CsNiF3 (R3m), Sb substituting for Ni (site 1 of 2), 1 in 6 by mBEEF (remark: doubtful: the moment doesn't fit the electron count, so bands are partly filled on this k-mesh) -> net spin moment of the cell 1.998 μB, largest spin moment on one atom 1.737 μB